Calculated properties

* otherwise H-covered Si(001)-2×1, band of the Ge-Si stretch of SiH3 bonded to Ge (2 modes per cell) at the reacting site after the step Si2H6(g) → SiH3* + SiH3* (at neighbouring atoms of two dimers in one row (bare Ge and bare Ge)), 2.4 nm² cell: PBEsol (remark: not checked against measurements; the product may have lower forms; rough, from few k-points) IR band intensity per simulation cell (sum over both field directions parallel to the surface) 1.1 km/mol